Simulation summary

Compound; Space group; System; Theory; Workfunction [eV]
MgAu3; I4/mmm; (116) surface; r²SCAN; 4.64
orthorhombic Ni₄GaN; Cmmm; (0 1 0) face; r²SCAN; 4.95